{"formula": "tetragonal TlLiTe", "sg": "P4/nmm", "xc": "r2SCAN+rVV10", "heat of formation [eV atom⁻¹]": -0.73}
{"formula": "tetragonal sodium oxide (Na2O)", "sg": "P42/mnm", "observed": "Na2O (α, cubic): formation enthalpy -1.44 eV/atom (298 K)", "xc": "r²SCAN", "heat of formation [eV atom⁻¹]": -1.29}
{"formula": "triclinic LuBrO5H2", "sg": "P1", "xc": "r2SCAN+rVV10", "heat of formation [eV atom⁻¹]": -1.37}
{"formula": "cubic Be2Hf", "sg": "Fd-3m", "xc": "r²SCAN", "heat of formation [eV atom⁻¹]": -0.10}
{"formula": "tetragonal ScSr3SbSe3", "sg": "P4/mmm", "xc": "r2SCAN+rVV10", "heat of formation [eV atom⁻¹]": -1.98}
{"formula": "GaAl3N4", "sg": "Pm", "xc": "HSE06", "heat of formation [eV atom⁻¹]": -1.27}
{"formula": "chalcopyrite copper indium telluride", "observed": "formation enthalpy -107.1 kJ/mol", "xc": "r²SCAN", "heat of formation [eV atom⁻¹]": -0.37}
{"formula": "tetragonal NiBaN", "sg": "P42/mmc", "xc": "r²SCAN", "heat of formation [eV atom⁻¹]": -0.52}